Simulation summary

With r2SCAN, we obtain for a Sn atom occupying a Ge lattice site (SnGe) (next to 3 Hf and 6 Ru) in monoclinic RuHfGe (Cc, No. 9) (1 in every 12 substituted) a substitution energy of 1.12 eV. With PBEsol, we obtain for Ge substituting for In (site 1 of 3) in In6AlSb7 (I-4m2) (1 in 12) (remark: doubtful: it relaxed to a cell whose proportions differ from the given one's by over 8%) a substitution energy of 0.88 eV. With r²SCAN+rVV10, we obtain for a Ge atom occupying an Al lattice site (GeAl) (2-fold site) in tetragonal Al3Rh (P42/mnm, No. 136) (1 in every 24 substituted) (remark: doubtful) a substitution energy of 0.96 eV. With MACE-MPA-0 (machine-learned potential), we obtain for Fe substituting for Mn in MnCo2Al (Fm-3m) (1 in 8) a substitution energy of 0.23 eV. With PET-OMAD-S (machine-learned potential), we obtain for Zn substituting for Bi in Y2BiO2 (I4/mmm) (1 in 5) a substitution energy of 1.44 eV. Calculations on Pb substituting for Tl in Sr2TlSbO6 (R-3) (1 in 4) with r²SCAN+rVV10 yield a substitution energy of -0.25 eV. Calculations on an In atom occupying an Ag lattice site (InAg) in trigonal Al3CuAg (P-3m1, No. 164) (1 in every 8 substituted) with HSE06 yield a substitution energy of 1.59 eV. Calculations on an Al atom occupying a Sn lattice site (AlSn) (14-fold site) in tetragonal Sn3Nb4 (I4/mmm, No. 139) (1 in every 15 substituted) with PBEsol (remark: doubtful) yield a substitution energy of -0.15 eV. With PET-OMat-S+D3(BJ) (machine-learned potential), we obtain for a C atom occupying an As lattice site (CAs) (site 1 of 4) in trigonal ordered Ga0.75Al0.25As (P3m1, No. 156) (1 in every 16 substituted) a substitution energy of 2.33 eV. With vdW-DF2, we obtain for a Fe atom occupying a Co lattice site (FeCo) in wurtz-kesterite SnCoLi2S4 (1 in every 4 substituted) (remark: doubtful: it includes the strain energy of another functional's geometry) a substitution energy of -0.12 eV. With SG4, we obtain for a Pb atom occupying a Bi lattice site (PbBi) in a sheet of Bi2MgTe4 (1 in every 8 substituted) a substitution energy of 0.43 eV. Calculations on a Mo atom occupying a W lattice site (MoW) in cubic WN2 (Fd-3m, No. 227) (1 in every 8 substituted) with r2SCAN (remark: doubtful) yield a substitution energy of 0.60 eV. With PET-OMat-S (machine-learned potential), we obtain for a Cr atom occupying a Nb lattice site (CrNb) in A15 PtNb3 (Pm-3n, No. 223) (1 in every 24 substituted) a substitution energy of 0.89 eV. Calculations on Mg substituting for Ge in chalcopyrite CdGeAs2 (I-42d) (1 in 8) with PBEsol yield a substitution energy of 0.45 eV. Calculations on Rh substituting for Lu in LuTaO4 (P2/c) (1 in 4) with r²SCAN+D3(BJ) yield a substitution energy of 8.86 eV. With PBEsol, we obtain for a Si atom occupying a C lattice site (SiC) (next to 2 Ta and 4 Ti) in tetragonal Ti4TaC5 (I4/m, No. 87) (1 in every 15 substituted) a substitution energy of 3.49 eV.